First-principles data

* amorphous In-Ga oxide (In:Ga = 2:1), O atom (bonded to 3 In and 1 Ga; 2.79 Å from the defect) at an O vacancy (charge +2; the missing O was bonded to 3 In and 1 Ga; nearest metals In at 2.3 Å, Ga at 2.4 Å, In at 2.5 Å, In at 3.2 Å and Ga at 3.5 Å): HSE06 on r2SCAN geometries (remark: such values missed their lab check; a learned potential made the glass) ¹⁷O NMR quadrupolar coupling parameter C_Q -3.35 MHz
* α-cristobalite SiO<sub>2</sub>(101) slab bearing 4.9 single silanols (≡Si-OH) per square nanometer of surface, band of the Si-O stretch of O bonded to Ru and Si (one mode per cell) at the reacting site before the step O-Ru(C5H5)(CO)2* + H2O → O-Ru(OH)(CO)2* + CpH (earlier: RuCpEt(CO)2 binds at O-H and loses Et as C2H6), 1.6 nm² surface cell: GGA-PBEsol (remark: such values missed their lab check in r2SCAN+rVV10) harmonic frequency 966 cm^-1
* CH<sub>3</sub>N(CH<sub>3</sub>)CH<sub>2</sub>CHNCH<sub>3</sub> on Al-terminated Ni<sub>2</sub>Al<sub>3</sub>(10-11): rev-vdW-DF2 (remark: this method missed its lab check) adsorption energy E<sub>ads</sub> (negative = bound) -3.04 eV, E<sub>form</sub> (ref. CH<sub>4</sub>(g), NH<sub>3</sub>(g), H<sub>2</sub>(g)) 2.96 eV
* unsupported 6-cation-layer slab model of the rutile (P42/mnm) GeO<sub>2</sub> (101) surface, 2×1 periodicity, each surface with 1 × (3 O swapped for 2 N) per 46 Å² cell: r2SCAN+rVV10 (remark: not checked against measurements; the k-mesh can miss a band edge) E<sub>vac</sub> − E<sub>VBM</sub> averaged over both surfaces 7.70 eV, E<sub>ea</sub> averaged over the two sides 5.53 eV, theoretical energy band gap (counting any surface states) 2.2 eV
* bare C54-phase TiSi<sub>2</sub>(001), surface Ti atom (bonded to H and 7 Si, and to Si of the adsorbate; level with the adsorbate-free surface's top heavy atom) beside intact adsorbed SiH2(NHtBu)2, surface coverage 0.64 nm⁻²: PBEsol ΔSCF on r2SCAN+rVV10 geometries (remark: its lab check passed, but had no case like this; the thin slab distorts; the surface is metastable, as it has a lower form; at best metastable, as a reacted form is lower) Ti 2p3/2 BE shift from the substrate signal 0.45 eV
* wurtzite AlN (P6<sub>3</sub>mc), W<sub>Al</sub>, total magnetic moment 0 μB for q = +3 and 1 μB for q = +2: HISS (remark: this method missed its lab check) (+3/+2) charge transition level above the VBM 1.94 eV, (+3/+2) charge transition level below the CBM 4.68 eV
* HBr adsorbate on monoclinic ZrO<sub>2</sub>(001) bearing 7.5 bridging F per nm² from fluorination, adsorbed as the whole molecule, 0.93 per square nanometre: HSE06-D3//r2SCAN+rVV10 (remark: not checked against measurements; at best metastable, as a reacted form is lower in r2SCAN+rVV10) adsorption energy (negative if bound) -0.59 eV
* COH* → OH* + C* on Rh(100): harmonic transition-state theory on RPBE//rev-vdW-DF2 200 °C forward rate constant, log10(k/s⁻¹) 0.1, 300 °C forward rate constant, log10(k/s⁻¹) 2.2, 400 °C forward rate constant, log10(k/s⁻¹) 3.7, log10(k<sub>rev</sub>/s⁻¹) at 300 °C, per site at unit coverages 0.6
* CaF2 (Fm-3m), interstitial Ag, in the lowest form on its migration path: HSE06 (remark: the supercell may bias an open shell's anisotropy; not checked against measurements) isotropic elastic dipole in charge state 0 (positive for lattice expansion) 13.8 eV
* alpha-Al<sub>2</sub>O<sub>3</sub>, Pt<sub>i</sub>, charge -1, spin 1/2, about C1 symmetry, nucleus: Al with 5 O at 1.79 to 2.07 Å, 2.31 Å from the atom with the most spin: HSE06 (remark: this charge is never the stable one; the isotropic part lacks core polarization) isotropic ²⁷Al HFCC 113 MHz, axial part b of the aluminum-27 hyperfine interaction (A∥ = A<sub>iso</sub> + 2b) 5.98 MHz
* elementary step Al(N(CH<sub>3</sub>)<sub>2</sub>)F* → N(CH<sub>3</sub>)<sub>2</sub>* + AlF* over RuAl(110) (Al/Ru-terminated): harmonic transition-state theory on rev-vdW-DF2 (remark: this method missed its lab check on barriers) 200 °C forward rate constant, log10(k/s⁻¹) 7.8, 300 °C forward rate constant, log10(k/s⁻¹) 8.6, 400 °C forward rate constant, log10(k/s⁻¹) 9.1, log10(k<sub>rev</sub>/s⁻¹) at 300 °C, per site at unit coverages 10.4
* β-Ga2O3 (C2/m), Fe on Ga's site next to Zn on Ga's site, charge +1, spin 3/2, on the Ga site with 4 O at a mean 1.84 Å and the Ga site with 6 O at a mean 2.00 Å, about C1 symmetry, nucleus: O with 1 Fe at 1.86 Å and 2 Ga at 1.89 Å, 1.86 Å from the atom with the most spin: r2SCAN on HSE06 geometries (remark: the ground state is unsure; in a test radical the isotropic part was over 25% off the all-electron value) Fermi contact hyperfine coupling a<sub>iso</sub> of ¹⁷O -7.25 MHz, electron–nuclear dipolar coupling constant T for ¹⁷O (A∥ = A<sub>iso</sub> + 2T) -4.92 MHz